Simulation summary

## reaction Si2H6* → SiH3SiH2* + H* on Si-terminated IrSi(011) (axes b < a < c) precovered with 8.9 Cl per nm², 1.57 nm² cell
r2SCAN+rVV10//rev-vdW-DF2 results
remark: not checked against measurements
reaction energy at infinite separation of the adsorbed species: -2.08 eV

## breakdown of Pt(CH2CHCH2)2 already adsorbed on platinum (111) into Pt(CH2CHCH2)* and CH2CHCH2*
rev-vdW-DF2 results
remark: this method puts whole depositions too far uphill
reaction energy at infinite separation of the adsorbed species: -0.24 eV

## reaction HI* → H* + I* on Ru(0001) precovered with 3.1 Me-amd per nm², 1.59 nm² cell, Me-amd: N,N'-dimethylacetamidinate
RPBE//rev-vdW-DF2 results
remark: not checked against measurements
reaction energy at infinite separation of the adsorbed species: -1.59 eV

## bond scission of adsorbed CH2CF2 that gives CHCF2* and H* on rhodium (100)
r2SCAN+rVV10//rev-vdW-DF2 results
remark: not checked against measurements
reaction energy at infinite separation of the adsorbed species: -0.13 eV

## amorphous In2O3, reaction In-O + CH3OH → In-OCH3 + H-O of one molecule with one In-O bond, at one 2.19 Å bond picked as typical, with the attacked In bonded to 6 O, and the leaving O to 4 In at angles of 97°, 98° and 99° to the bond
PBE0-D3(BJ) on r2SCAN+rVV10 geometries results
remark: the same calculation in r2SCAN+rVV10 missed its lab check on reaction energies; a learned potential made the glass; other bonds change too; the search is unsure in glasses with a metal; the molecule splits at another bond first; the attacked bond doesn't fully break
energy change on reaction, starting from the free gas and the gas-free glass (negative when favoured): 2.95 eV

## CpIr(COD)* + O* -> CpIr(cyclo[CCH2CH2CHCHCH2CH2CH])* + OH* on iridium(211), cod: 1,5-cyclooctadiene
optB88-vdW//rev-vdW-DF2 results
remark: this method puts whole depositions too far uphill; an adsorbate's ring lies on the surface, and has nearly left its metal
reaction energy at infinite separation of the adsorbed species: -0.96 eV

## breakdown of SiH3N(CH3)2 already adsorbed on molybdenum (111) into N(CH3)2* and SiH3*
r2SCAN+rVV10//rev-vdW-DF2 results
remark: not checked against measurements
reaction energy at infinite separation of the adsorbed species: -1.69 eV

## breakdown of SiCl(CH3)3 already adsorbed on copper (111) into SiCl(CH3)2* and CH3*
optB88-vdW//rev-vdW-DF2 results
remark: not checked against measurements
reaction energy at infinite separation of the adsorbed species: 0.67 eV

## reaction ZrCp2Cl2* + H* → ZrCp2Cl* + HCl* on Al-terminated D023-ZrAl3(110)
optB88-vdW//rev-vdW-DF2 results
remark: this method puts whole depositions too far uphill
reaction energy at infinite separation of the adsorbed species: 1.38 eV

## SiH2OH(ads) → SiH2(ads) + OH(ads) on Mo5Si3(110) with Si termination
RPBE//rev-vdW-DF2 results
remark: not checked against measurements
reaction energy at infinite separation of the adsorbed species: 0.47 eV

## stepped H-covered Si(001)-(2×1) with SB steps of the nonrebonded type, reaction H(g) + H* → H2(g) (abstraction by a radical) at a surface Si atom at a step's edge, 4.73 nm² cell
RPBE//r2SCAN+rVV10 results
remark: not checked against measurements
reaction energy from separated reactants to separated products: -1.26 eV

## reaction Al(Me-amd)I* → AlI* + Me-amd* on Al-terminated NiAl(100), Me-amd: N,N'-dimethylacetamidinate
r2SCAN+rVV10//rev-vdW-DF2 results
remark: this method puts whole depositions too far uphill
reaction energy at infinite separation of the adsorbed species: -0.04 eV

## otherwise clean silicon (001) surface with 2×1 periodicity and a single germanium atom immediately below the reaction site, reaction SiH3* → SiH2* + H* (decomposition of an adsorbed fragment; the group's H moves to a surface Si atom that is three or more bonds from its site) at the two atoms of one dimer (Si-SiH3 and Si-H), 2.36 nm² cell
r2SCAN+rVV10 results
remark: not checked against measurements; a bare dimer is flat rather than buckled in some state
ΔrE: 0.50 eV
reaction energy for forming the product at the most favorable site found: -0.96 eV

## the reaction Si3H8* → SiH3SiH2* + SiH3* on Si-terminated MnP-type RhSi(011) (axes b < a < c) precovered with 12.6 Si per nm², 1.58 nm² cell
optB88-vdW//rev-vdW-DF2 results
remark: not checked against measurements; the search may have missed a lower arrangement of the layer
reaction energy at infinite separation of the adsorbed species: -0.97 eV

## the reaction Ru(dmbd)* → Ru(CH3C(CH)C(CH2)CH3)* + H* on Al/Ru-terminated RuAl(110), dmbd: 2,3-dimethylbutadiene
r2SCAN+rVV10//rev-vdW-DF2 results
remark: this method puts whole depositions too far uphill; the slab's lower magnetic state isn't used
reaction energy at infinite separation of the adsorbed species: -0.31 eV

## H2* dissociation to 2 H* on tetragonal-phase WSi2(112) (Si-terminated, 7.2 F/nm² precoverage), 1.24 nm² cell
optB88-vdW//rev-vdW-DF2 results
remark: not checked against measurements; the surface itself rearranges; may include a further rebuilding of the surface
reaction energy at infinite separation of the adsorbed species: -0.41 eV

## borophosphosilicate glass (Si28B6P4O75, B:P:Si = 3:2:14), reaction P-O + H2S → P-SH + H-O of one molecule with one P-O bond, at one 1.57 Å bond picked for a low transition state and for a low product, with the attacked P bonded to 4 O, and the leaving O to 1 P and 1 Si at an angle of 151° to the bond
PBE0-D3(BJ) on r2SCAN+rVV10 geometries results
remark: the same calculation in r2SCAN+rVV10 missed its lab check on reaction energies; the glass is a bond-switching model
energy change on reaction, starting from the free gas and the gas-free glass (negative when favoured): -0.08 eV

## the reaction SiCl3CH3* → CH3* + SiCl3* on Co/Si-terminated CoSi2(110)
rev-vdW-DF2 results
remark: not checked against measurements
reaction energy at infinite separation of the adsorbed species: -0.44 eV

## As2Se3 with an amorphous structure, reaction As-Se + NH3 → As-NH2 + H-Se of one molecule with one As-Se bond, at one 2.43 Å bond picked for a low transition state and for a low product, with the attacked As bonded to 3 Se, and the leaving Se to 2 As at an angle of 91° to the bond
r2SCAN on r2SCAN+rVV10 geometries results
remark: the same calculation in r2SCAN+rVV10 missed its lab check on reaction energies; a learned potential made the glass
energy change on reaction, starting from the free gas and the gas-free glass (negative when favoured): 0.66 eV

## bare InP(110), etch step *InCl + HCl(g) → *InCl-Cl + H (on 1 P), where Cl is shared with In (HCl splitting its H-Cl bond; once the site has reacted with 1 HCl), 1.47 nm² cell
r2SCAN+rVV10 results
remark: not checked against measurements; the product is barely a minimum
ΔE from the separated reactants to the product: -0.77 eV

## reaction Ta(NH3)Cp(CO)4* → TaCp(CO)4* + NH3* on N-terminated ε-TaN(10-11)
RPBE//rev-vdW-DF2 results
remark: this method puts whole depositions too far uphill
reaction energy at infinite separation of the adsorbed species: -1.35 eV

## the reaction TiF4* + SiI3* → TiF3* + SiFI3* on Si/Ti-terminated C54-TiSi2(131) (axes a < b < c)
optB88-vdW//rev-vdW-DF2 results
remark: this method puts whole depositions too far uphill; an adsorbate has partly split; close to its periodic image, so may depend on the cell's size
reaction energy at infinite separation of the adsorbed species: 0.19 eV

## reaction MoH2(Cp)* → MoH(Cp)* + H* on Mo/Si-terminated tetragonal MoSi2(110)
r2SCAN+rVV10//rev-vdW-DF2 results
remark: this method puts whole depositions too far uphill
reaction energy at infinite separation of the adsorbed species: -0.10 eV

## reaction Ni(tmeda)Cl2* → Ni(tmeda)Cl* + Cl* on Al-terminated Ni2Al3(10-11), tmeda: tetramethylethylenediamine
optB88-vdW//rev-vdW-DF2 results
remark: this method puts whole depositions too far uphill
reaction energy at infinite separation of the adsorbed species: -0.60 eV

## clean Si(001)-2×1, strained by +3.0% in its plane, reaction S (adatom) + Si (top layer) → S (top layer) + Si (adatom) (an adatom's exchange into the top layer), 2.51 nm² cell
RPBE//r2SCAN+rVV10 results
remark: not checked against measurements; a bare dimer is flat rather than buckled in some state; on this stretched face a flat dimer may be lower
ΔrE: 1.20 eV
reaction energy for forming the product at the most favorable site found: 0.88 eV

## hydroxylated rutile-phase SnO2(110) bearing 4.7 terminal and 4.7 bridging OH groups per nm², reaction O-H* + O-SnMe(NMe2)2* → (O)2SnMe(NMe2)* + HNMe2 (later ligand exchange; following O-H* + SnMe(NMe2)3 → O-SnMe(NMe2)2* + HNMe2; the grafted Sn is bonded to one O and one OH of the surface), 1.29 nm² cell
HSE06-D3(BJ)//r2SCAN+rVV10 results
remark: not checked against measurements; other bonds change too; sensitive to the slab's thickness
reaction energy with products at infinite separation: 0.74 eV
E_rxn, adsorbed final state, no desorption: -0.03 eV
ΔE_des of the gaseous product: 0.78 eV

## reaction of adsorbed Hf(NH3)Cl3 to give adsorbed Hf(HCl)(NH2)Cl2 on a slab of HfN(100) terminated by Hf/N
RPBE//rev-vdW-DF2 results
remark: this method puts whole depositions too far uphill
reaction energy at infinite separation of the adsorbed species: 1.57 eV

## the reaction SiCl3CH3* → CH3* + SiCl3* on Si/Ti-terminated Ti5Si3(0001)
rev-vdW-DF2 results
remark: not checked against measurements; the program warned about an electronic state
reaction energy at infinite separation of the adsorbed species: -2.47 eV

## clean m-ZrO2 (001) surface, etch step *ZrBr2 + HBr(g) → *ZrBr2-Br + H (on 1 O), where Br is shared with Zr (HBr splitting its H-Br bond; once the site has reacted with 2 HBr), 1.07 nm² cell
HSE06-D3(BJ)//r2SCAN+rVV10 results
remark: not checked against measurements; other bonds change too; the product isn't quite the equation's; the surface is metastable, as it has a lower form
reaction energy ΔEr (product relative to isolated reactants): 0.55 eV

## hydroxylated m-HfO2(-111) (2.3 terminal OH nm⁻², 2.3 bridging OH nm⁻²), reaction O-H* + SiI4 → O-SiI3* + HI (first ligand exchange), 1.31 nm² cell
rev-vdW-DF2//r2SCAN+rVV10 results
remark: not checked against measurements; the reference surface relaxed to a lower form; the surface rearranged as it relaxed
reaction energy from separated reactants to separated products: -1.06 eV
pre-desorption reaction energy E_rxn (vs. separated reactants): -1.52 eV
energy required to desorb the gaseous product: 0.47 eV

## silicon-rich hydrogenated amorphous silicon nitride (SiN:H) with 13% H (modelled as Si52N56H16), reaction Si-N + HBr → Si-Br + H-N of one molecule with one Si-N bond, at one 1.75 Å bond picked as typical, with the attacked Si bonded to 1 H and 3 N, and the leaving N to 3 Si at angles of 108° and 133° to the bond
r2SCAN on r2SCAN+rVV10 geometries results
remark: the same calculation in r2SCAN+rVV10 missed its lab check on reaction energies; the glass is a bond-switching model
energy change on reaction, starting from the free gas and the gas-free glass (negative when favoured): 0.85 eV

## amorphous Ta2O5 with 4.7 OH groups per square nanometer, reaction O-H* + O-AlMe2* → (O)2AlMe* + CH4 (later ligand exchange; following O-H* + AlMe3 → O-AlMe2* + CH4; the grafted Al is bonded to one O and one OH of the surface), 1.27 nm² cell
r2SCAN+rVV10 results
remark: not checked against measurements; one patch of a glass that a learned potential made
reaction energy with products at infinite separation: -0.05 eV
overall reaction energy to separated products, best site found: -0.85 eV
E_rxn, adsorbed final state, no desorption: -0.30 eV
ΔE_des of the gaseous product: 0.26 eV